Computed values

monoclinic Ga2O3, substitutional Sr impurity at the Ga site, q = +2, S = 3/2, 6-fold coordinated Ga site with a mean O–Ga distance of 2.00 Å, approximate Cs symmetry / r2SCAN on HSE06 geometries (remark: a lower, rearranged state exists; a state with opposed spins is lower; the ground state is unsure) / net spin on all the Ga atoms: -0.05 electrons / net spin on all the O atoms: 3.04 electrons / net spin on all the Sr atoms: 0.02 electrons
TiSi (space group Pnma), Ca on Si's site, rich limits set by the pure elements or spontaneous vacancies, ignoring other compounds / PBEsol on r2SCAN geometries (remark: not checked against measurements) / solution energy (Ti-rich, Ca from bulk Ca): 3.33 eV / solution energy (Si-rich, Ca from bulk Ca): 5.04 eV
the aqueous cleavage of the Si-H bond of SiH2(GeH3)-H (a cluster model of SiGe) by water (helped by NH3), 3 further explicit waters, etchant at 1 mol/L, associative path / LC-ωPBE-D3(BJ)/SMD//B3LYP-D4 (remark: this method missed its lab check) / Gibbs energy barrier at 25 °C (largest rise from the reactants or any minimum reached first): 94.8 kJ/mol / log10 of the Eyring rate per bond in s⁻¹ (25 °C, 1 mol/L of etchant): -3.8
reaction Ti(N(CH3)2)2Cl2* → Ti(CH3NCH2)(N(CH3)2)Cl2* + H* on Al-terminated γ-TiAl(110) precovered with 19.0 Ti per nm², 1.37 nm² of surface per periodic cell / rev-vdW-DF2 (remark: the surface itself rearranges; the layer rearranges into a lower form than its reference) / C-H distance in the transition state (breaking bond): 1.49 Å / magnitude of the transition state's imaginary frequency (rigid slab): 932 cm-1 / zero-point correction to the forward barrier: -0.13 eV
amorphous In-Ga-Zn oxide (In:Ga:Zn = 3:2:1), Ga atom (with a share of the trapped electrons; neighbours O at 1.86, 1.88 and 1.95 Å; nearest metal Ga at 2.60 Å; 1.54 Å from the defect) at an O vacancy (charge 0; the missing O was bonded to 1 In and 2 Ga; nearest metals Ga at 1.5 Å, Ga at 1.7 Å, In at 2.7 Å, Ga at 3.3 Å and Zn at 3.6 Å) / LAK on r2SCAN geometries (remark: such values missed their lab check; a learned potential made the glass; the sign means little, as η is near 1) / quadrupole coupling C_Q of ⁷¹Ga: 19.9 MHz / field-gradient asymmetry η: 0.91
amorphous InGaO_x (In/Ga = 1/1), O atom (bonded to 1 In and 2 Ga; 3.71 Å from the defect) at an O vacancy holding one H (charge +1; as H on metal; the missing O was bonded to 1 In and 2 Ga; nearest metals Ga at 1.9 Å, In at 2.2 Å, Ga at 2.4 Å, Ga at 2.9 Å and Ga at 3.5 Å) / r2SCAN meta-GGA (remark: such values missed their lab check; a learned potential made the glass) / quadrupole coupling C_Q of ¹⁷O: 4.38 MHz / field-gradient asymmetry η: 0.44
B-Ta2O5, substitutional As impurity at the O site, site 8f (2 Ta, ⟨d⟩ = 1.92 Å), chemical potentials of the pure elements / r2SCAN with HSE06 band edges (remark: an unsure finite-size correction; not checked against measurements) / formation energy with Fermi level in mid gap: 3.34 eV / most stable charge with Fermi level in mid gap: 5 e
In-Ga-Zn oxide (amorphous, 2:1:3 metal atomic ratio), O atom (bonded to 1 In, 1 Ga and 1 Zn at 1.83 to 2.08 Å), melt-quench model no. 3, without defects / HSE06 on r2SCAN geometries (remark: such values missed their lab check; a learned potential made the glass) / quadrupole coupling C_Q of ¹⁷O: 3.52 MHz
a regular Si-Si bond with added H near the interface of SiO2 on Si0.5Ge0.5(001) strained to Si, 1.6 Å into the Si0.5Ge0.5 from interface 1 / HSE06 hybrid DFT (remark: one site in one model; its depth differs with its charge; not checked against measurements) / binding energy (positive if bound) relative to interstitial H 8.4 Å into the Si0.5Ge0.5 (Fermi level at mid-gap of Si0.5Ge0.5): 0.17 eV / binding energy (positive if bound) relative to interstitial H 8.4 Å into the Si0.5Ge0.5 (Fermi level at the CBM of Si0.5Ge0.5): 0.17 eV
free-standing (101) slab of tetragonal (P42/nmc) ZrO2 with 6 cation layers, (hkl) on the 3.6 × 3.6 × 5.2 Å cell, 2 H2O taken up per face, 2 La replacing Zr plus 1 O vacancy per 45 Å² in-plane cell, dopants in the mid-film layers / r2SCAN+rVV10 (remark: not checked against measurements) / mean change on doping in the bond vectors of cation layer 1 (counted from the surface, mean of both faces): 0.15 Å / mean change on doping in the bond vectors of cation layer 2 (counted from the surface, mean of both faces): 0.18 Å / mean change on doping in the bond vectors of cation layer 3 (counted from the surface, mean of both faces): 0.39 Å
TaC (space group Fm-3m), vacancy-mediated Os diffusion, on the C sublattice, in a pair with one C vacancy / RPBE on r2SCAN geometries (remark: not checked against measurements) / solute-vacancy binding energy (positive if they attract): 0.14 eV
β-Si3N4(0001) (6.0 NH2, 6.0 NH per nm²) after NH2 → Cl exchange at 6.0 per nm², one impact of a neutral 50 eV Ar atom, perpendicular incidence, target point 0.1 Å from the highest Si, line 1.00 Å from Cl lying 1.7 Å above the top and 0.10 Å from Si lying 0.1 Å below the top, substrate at 0 K, depth zero at the host's highest atom and negative above it / r2SCAN molecular dynamics (remark: one trajectory, not a mean) / gain in potential energy (at 32.1 fs): 13.48 eV / gain in potential energy (at 72.7 fs): 28.57 eV / gain in potential energy (at 125.9 fs): 21.29 eV / gain in potential energy (at 191.3 fs): 19.41 eV / gain in potential energy (at 238.8 fs): 16.46 eV / gain in potential energy (at 279.9 fs): 16.91 eV
hydroxylated w-ZnO(10-10), 3.0 OH_t + 3.0 OH_b + 3.0 H2O per nm², F atom (in F5W; bonded to W; accepting an H bond from O; one of 4 alike) of the adsorbed product of the step O-H* + WF6 → O-WF5* + HF, θ = 0.75 nm⁻² / r2SCAN on r2SCAN+rVV10 geometries (remark: the product may have lower forms) / Bader charge of F (ground state): -0.66 e / range of the initial-state F 1s shifts over the like atoms (highest less lowest): 0.47 eV
a C dangling bond (backed by three Si) near the interface of SiO2 on the polar faces of 4H-SiC, 0.8 Å into the 4H-SiC from interface 2, the C face, (000-1), of 4H-SiC against SiO2, total charge 0, reaction: C-F → bare C + F in a nearby bond / HSE06 + transition-state theory with a kT/h prefactor (remark: one path at one site in one model; the products have a lower arrangement; a lower spin state wasn't relaxed; not checked against measurements) / log10 of the reverse rate per second (at 125 °C): 9.9 / log10 of the reverse rate per second (at 400 °C): 11.4
molybdenite (MoS2) (space group P63/mmc), substitutional Se impurity at the S site adjacent to the H interstitial, 2H stacking, cell parameters taken from experiment, defect charge +1 / r2SCAN meta-GGA / Bader charge of S (one atom 0.9 Å from the defect's centre): -0.51 e / Bader charge of Mo (mean over 3 atoms 2.0 Å from the defect's centre): 1.19 e / Bader charge of S (mean over 2 atoms 3.3 Å from the defect's centre): -0.62 e / Bader charge of S (mean over 2 atoms 3.4 Å from the defect's centre): -0.62 e / Bader charge of S (mean over 6 atoms 3.8 Å from the defect's centre): -0.61 e / Bader charge of S (mean over 3 atoms 4.5 Å from the defect's centre): -0.66 e
unsupported (110) slab of rutile TiO2 (space group P42/mnm) containing 6 cation layers, 2×1 cell, bare, doped with 1 N for O and 1 F for O per 38 Å² cell, dopants in the outermost cation layer / PBEsol on r2SCAN+rVV10 geometries (remark: not checked against measurements) / solution energy (taking up HF and NH3 and giving off H2O): 1.059 eV per N / change on doping in the vacuum-level step (face near the dopants minus far face): -0.25 eV
wurtzite GaN (space group P63mc), substitutional In impurity at the Ga site adjacent to a Ga monovacancy, charge -2, spin 1/2, about Cs symmetry, nucleus: N with 4 Ga at 1.94 to 1.97 Å, 2.96 Å from the atom with the most spin, mean of 2 alike / r2SCAN on HSE06 geometries / quadrupole coupling eQVzz/h of ¹⁴N: 0.16 MHz / net spin on the atom (in its Voronoi cell): 0.041 electrons
bixbyite In2O3 (space group Ia-3), Al on In's site next to Mo on In's site, charge +1, spin 1, on the In site with 6 O at a mean 2.18 Å and the In site with 6 O at a mean 2.19 Å, about C1 symmetry, nucleus: In with 6 O at 2.11 to 2.28 Å, 3.37 Å from the atom with the most spin / DD-PBE0 on HSE06 geometries / quadrupole coupling eQVzz/h of ¹¹⁵In: -97.3 MHz / net spin on the atom (in its Voronoi cell): 0.006 electrons
4H-SiC, substitutional Ti impurity at the Si site adjacent to the N interstitial, 4H, k site of the Si sublattice, charge state 0 with S = 1/2, near-Cs symmetry / DD-PBE0 on HSE06 geometries / net spin on all the C atoms: 0.36 electrons / net spin on all the N atoms: 0.47 electrons / net spin on all the Si atoms: 0.18 electrons / net spin on all the Ti atoms: -0.01 electrons
α-Al2O3, substitutional Mg impurity at the Al site adjacent to a substitutional Zr impurity at the Al site, charge +1, spin 1/2, about C1 symmetry, nucleus: Al with 6 O at 1.85 to 1.95 Å, 3.28 Å from the atom with the most spin / r2SCAN on HSE06 geometries (remark: the isotropic part lacks core polarization) / isotropic ²⁷Al hyperfine coupling a: -9.38 MHz / axial ²⁷Al hyperfine coupling b (A∥ = a + 2b): 0.63 MHz
2H-AlN, substitutional C impurity at the N site adjacent to a substitutional Zr impurity at the Al site, charge state +1, total spin 1/2, approximate point group C3v / r2SCAN on HSE06 geometries / net spin on all the Al atoms: 0.02 electrons / net spin on all the C atoms: 0.64 electrons / net spin on all the N atoms: 0.20 electrons / net spin on all the Zr atoms: 0.14 electrons
diffusion of the N vacancy along the Σ5 (001) twist grain boundary in rock-salt TiN / r2SCAN meta-GGA (remark: not checked against measurements) / segregation energy from the same defect in bulk TiN (negative if bound): -1.10 eV
InAl3P4 (space group P-43m), Pt interstitial, chemically ordered alloy / DD-RSH-CAM / distance from the Pt atom to its nearest neighbour, P (charge +2): 2.15 Å / distance from the Pt atom to its nearest neighbour, P (charge +1): 2.22 Å / distance from the Pt atom to its nearest neighbour, P (charge 0): 2.30 Å
wurtzite Al0.67Sc0.33N(0001) thin-film capacitor with its top and bottom Ni(111) electrodes shorted together, thickness 8 cation planes, cation-ordered alloy (zigzag chains of the less abundant cation), fcc-Ni strained in plane to the ferroelectric, atomically sharp interfaces, monodomain / PBEsol with a finer k-mesh on r2SCAN+rVV10 geometries (remark: the same calculation in r2SCAN+rVV10 missed its lab check; includes any change in the interface's bonding) / change in the electron barrier on polarization switching (pointing away from the electrode minus toward it): -0.11 eV